Computed values

Q: What does BEEF-vdW on rescaled rev-vdW-DF2 geometries give for In_Si in CoSi(100) (Co/Si-terminated, site depth 0.6 Å) (In displaced from the lattice site after relaxation) (remark: the same calculation in rev-vdW-DF2 missed its lab check on pure metals)?
A: The segregation energy E_seg with respect to the same type of site at a depth of 4.4 Å (negative if this site is favoured) is -1.55 eV.

Task: estimate the RPBE result for a 4-atom Sn cluster on Cu(100) (unreacted with the surface) (remark: the same calculation in r2SCAN+rVV10 missed its lab check).
Answer: energy of the heaped or upright form less the flat-lying form 0.81 eV

Task: estimate the DD-r2SCAN result for phosphorus hopping between interstitial positions in zirconium(IV) silicate [I41/amd] (path: the lowest for long-range travel along one line, charge -1) (remark: a rival form or path lies close; not checked against measurements).
Answer: volume of migration, defined as +∂Em/∂p -0.7 Å³, strain derivative of the migration barrier for biaxial strain in the (001) plane (tensile positive) -46 meV/%, (∂Em/∂ε)_min over orientations, uniaxial stress along [100], tension positive -85 meV/% and highest change in migration barrier per unit tensile strain over all orientations, uniaxial stress along [100] 41 meV/%

Task: estimate the r2SCAN on r2SCAN+rVV10 geometries result for a surface Si atom (bonded to 4 N; 3.6 Å below the adsorbate-free surface's top heavy atom) beside intact adsorbed Ti(NMe2)4 on NH2/NH-terminated a-Si3N4 (4.3 NH2 nm⁻², 4.3 NH nm⁻²) (coverage 0.86 × 10¹⁴ cm⁻²) (remark: one small patch, and a learned potential made the glass; the surface is metastable, as it has a lower form; partly dissociated, with a bond stretched by over 18%; a bond of the surface opens).
Answer: ground-state Bader charge of Si 3.06 e and Si Bader charge (core-hole state, incl. hole charge) 2.98 e

Task: estimate the DFT-PBEsol result for tetragonal HfO2 (P42/nmc) with cation sites 6.25% occupied by Mo and 3.12% vacant as charge compensation (σ = 0, single SQS configuration, Hf29Mo2O64) (remark: the same calculation in r2SCAN+rVV10 missed its lab check; the tetragonal cell is distorted, and is tetragonal only on average).
Answer: one third of the trace of the static dielectric tensor at fixed strain 38.1, lowest principal low-frequency permittivity at constant strain, electronic plus ionic 21.5, intermediate principal low-frequency dielectric constant at constant strain, ionic plus electronic 41.4 and greatest principal value of the static relative permittivity tensor at zero strain change 51.4

Task: estimate the harmonic transition-state theory on RPBE//rev-vdW-DF2 result for the reaction BC* → B* + C* on Ni/Si-terminated NiSi(111).
Answer: log10 of the forward rate coefficient in s⁻¹ at 200 °C 0.7, log10 of the forward rate coefficient in s⁻¹ at 300 °C 2.9 and log10 of the forward rate coefficient in s⁻¹ at 400 °C 4.4

Task: estimate the B2GP-PLYP-D3(BJ)//ωB97X-D3(BJ) result for gaseous Co(C2H4) (name: (ethylene)cobalt) (remark: not checked against measurements; the double hybrid and the other functionals disagree; a ground state's spin is unsure).
Answer: vertical ionization energy 5.41 eV

Task: estimate the transition-state theory on HSE06-D3(BJ)//r2SCAN+rVV10 result for the reaction O-H* + HfCp(NMe2)3 → O-Hf(C5H5)(NMe2)2* + HNMe2 (HfCp(NMe2)3 = (cyclopentadienyl)tris(dimethylamido)hafnium) at a full inhibitor layer of methanesulfonic acid (bound by MeSO3H + OH* → CH3SO3* + H2O; 3.4 per nm²), less one molecule per cell, on amorphous SiO2 film surface with an areal OH density of 4.1/nm² (1.45 nm² slab cell, gas phase at 10 Pa) (remark: not checked against measurements; a spectator ligand has slipped on or left its metal; an unconfirmed saddle; one patch of a glass that a learned potential made; the slab has a lower form; with estimated vibrations).
Answer: log10(k_rev/s⁻¹) at 250 °C 11.1

Q: What does rev-vdW-DF2 with spin-orbit coupling give for bilayer SnS2 (antiparallel, AbC AcB stacking) (bottom-up stacking notation, uppercase anions) (remark: not checked against measurements)?
A: The change in average atomic-site electrostatic potential from the bottom layer to the top layer is 19.3 mV.

Task: estimate the r2SCAN+rVV10 result for a top Mg atom (originally bonded to 5 Cl) carrying 1 DME (DME = 1,2-dimethoxyethane) on (10-14) MgCl2 (cell area 1.56 nm²).
Answer: Bader charge on Mg 1.75 e, summed ligand Bader charge -0.02 e, outward displacement Δz of the magnesium atom 0.33 Å, minimum Mg-surface bond length 2.39 Å and number of remaining Mg–surface bonds 5

Task: estimate the DFT-r2SCAN result for the complex formed by a hydrogen interstitial defect and a substitutional fluorine impurity at the oxygen site in baddeleyite-type hafnium(IV) oxide (O site in a shell of 3 Hf, mean radius 2.08 Å, charge states +1 and 0 with net moments of 1 μB and 0 μB respectively, the 0 state being metastable) (remark: one charge is never the lowest (negative U)).
Answer: ΔQ in the one-dimensional configuration coordinate diagram (+1/0) 1.75 amu^½ Å and max. atomic displacement, +1/0 0.11 Å

Task: estimate the ωB97X-D3(BJ) result for gaseous SeHMe⁺ (doublet, cation of: hydrido(methyl)selenium).
Answer: zero-point energy EZP 1.206 eV, lowest harmonic wavenumber ν̃_min 198 cm-1 and highest harmonic frequency ω_max 3209 cm-1